formula	space group	case	functional	remark	result
CrRh2Se4	P-1, No. 2	-	r2SCAN+rVV10	-	D(E) averaged from about 0.4 eV below to about 0.4 eV above EF 0.345 states/eV per atom; maximum local spin moment 3.336 μB
MnFe3Co	Cm, No. 8	-	HSE06	-	net magnetic moment μ 2.7 μB/atom
B19 VPt(001) surface	-	9.5 Å film	PBEsol	-	E_vac − EF 5.2 eV
TiCoSi	P31m, No. 157	Re_Si center (next to 6 Co and 3 Ti), 1 in 9	HSEsol+SOC	-	D(E) averaged from about 0.4 eV below to about 0.4 eV above EF 0.432 states/eV per atom
1T-NbS2	-	-	optPBE-vdW	-	D(E) averaged from about 0.4 eV below to about 0.4 eV above EF 0.538 states/eV per atom
Hf5Co2Pt	Fmmm, No. 69	Ir_Co center, 1 in 8	r2SCAN+rVV10	-	D(E) averaged from about 0.4 eV below to about 0.4 eV above EF 0.961 states/eV per atom
InNiO3	R3c, No. 161	Sn_Ni center, 1 in 8	mBEEF	doubtful	total spin magnetic moment of the cell 8 μB
Pt3Pd	P63/mmc, No. 194	-	HSE06	-	D(E) averaged from about 0.2 eV below to about 0.2 eV above EF 1.195 states/eV per atom
PdNi3B2	Fmm2, No. 42	V_Pd (q = 0) center, 36-atom cell, from the pure elements	r2SCAN+rVV10	-	formation enthalpy 1.1 eV
2H-GaAs	-	Ca_Ga center, 1 in 18	PBEsol	doubtful	total spin magnetic moment of the cell 0.179 μB; maximum local spin moment 0.015 μB
HfTi3Mn2	P4/mmm	(110) surface, 8.5 Å film	HSE06	doubtful: a missing or small moment may come from starting with too little spin, or none	E_vac − EF 4.2 eV
Mn2Ge(001) surface	I4/mmm, No. 139	12.3 Å film	r2SCAN	doubtful	D(E) averaged from about 0.2 eV below to about 0.2 eV above EF 0.502 states/eV per atom; near-EF spin polarization -44.30 %
CaSn2Bi2	R-3m	(10-11) surface, 11.6 Å film	PBEsol	-	surface energy γ 0.8 J m⁻²
AgCu2AsS4	Pmn21	-	r2SCAN	doubtful: two programs disagree under PBEsol	median of the optical transition energies 3.480 eV
CoNiCu5	C2/c, No. 15	-	r2SCAN	doubtful	V/N 11 Å3/atom
Sc3RuPt2	-	(10-10) surface slab, about 12 Å thick ({211} on the underlying cubic axes), with Ir for the outermost Pt	r2SCAN	-	E_vac − EF 3.6 eV
CsKNa2Te2	P-3m1	(10-10) surface, 9.3 Å film	r2SCAN	-	surface energy γ 0.5 J m⁻²
In2TeMoO8	Cmmm	(010) surface, 3.5 Å film	r2SCAN	-	surface energy γ 0.8 J m⁻²
B2 CoGa	Pm-3m, No. 221	Al_Co center, 1 in 16	PBEsol+DMFT	-	largest lasting magnetic moment of any d shell in the paramagnetic regime 0.288 μB; instantaneous d-shell moment (maximum over sites) 1.388 μB
W2Mn4GeSi	P4/mmm, No. 123	-	r2SCAN	-	a-axis length 4.170 Å; unit cell dimension c 5.643 Å; ρ 11.65 g/cm³; average nearest-neighbor distance ⟨dNN⟩ 2.508 Å; mean Mn–neighbor distance (14 nearest neighbors) 2.684 Å
Ca2NbN3(110) surface	C2/c, No. 15	10.8 Å film	TPSS	-	VBM depth below vacuum 2.3 eV
LiCN4H2O	P-1	sheet, 2 layers	r2SCAN+D4	-	electron band mass 4.86 m_e
NbAuAl	P-6m2, No. 187	V_Nb (q = 0) center, 36-atom cell	r2SCAN	-	average displacement of first-nearest-neighbor atoms away from the defect site -0.006 Å; greatest distance moved by any host atom 0.102 Å
Ta12FeOsRu2	Cm	-	optPBE-vdW	-	V/N 17 Å3/atom
Sc3Pd2In3	P-62m, No. 189	V_Pd (q = 0) center, 24-atom cell, from the pure elements	OFR2	doubtful: it includes the strain energy of another functional's geometry	formation enthalpy 2.1 eV
AgCu2BiF8	I422	neutral Ag interstitial, 24-atom cell	SCAN+rVV10	-	theoretical E_LUMO − E_HOMO 0.000 eV
BaAuSbTe3(010) surface	P21/m, No. 11	11.1 Å film	PBEsol	-	surface energy γ 0.4 J m⁻²
SrRhGa3	I4mm	-	r2SCAN+D3(BJ)-ATM	-	D(E) averaged from about 0.4 eV below to about 0.4 eV above EF 0.461 states/eV per atom
HfZrSe2Te2	P3m1, No. 156	In_Zr center (site 1 of 2), 1 in 6	r2SCAN+D3(BJ)	-	a-axis length 3.871 Å; unit cell dimension c 26.14 Å; average nearest-neighbor distance at the 6-coordinate dopant site 2.876 Å; relative change in mean atomic volume 0.649 %
orthorhombic YAlO3	-	Cd_Al center, 1 in 8	r2SCAN	-	a-axis length 5.460 Å; b 7.444 Å; unit cell dimension c 5.222 Å; average nearest-neighbor distance at the 6-coordinate dopant site 2.141 Å; relative change in mean atomic volume 4.266 %
MnCo2Ge	Fm-3m, No. 225	Au_Ge center, 1 in 8	r2SCAN	-	energy of substitution 2.1 eV
CaMg2Zn9	C2/m	Hg substituting for Zn (site 2 of 3), 1 in 27	r2SCAN	-	a-axis length 9.101 Å; b 5.237 Å; unit cell dimension c 8.934 Å; average nearest-neighbor distance at the 6-coordinate dopant site 2.717 Å; relative change in mean atomic volume 1.516 %